RPBE ΔSCF on r²SCAN+rVV10 geometries gives a Se atom (in HSe; bonded to H, and to 2 Ta of the surface) of reacted H2Se (split into HSe (on Ta) and H (on N)) on TaN(100) (cubic, clean, distorted) (surface coverage 0.65 nm⁻²) (remark: not checked against measurements; the thin slab distorts; the surface is metastable, as it has a lower form; the slab is probably too thin, so it may be 0.4 eV off; other products may be lower) a core-level Se 3d5/2 binding-energy shift (relative to Se bonded to 2 H in gaseous H2Se, after adding the adsorbate-free surface's work function) of -4.42 eV.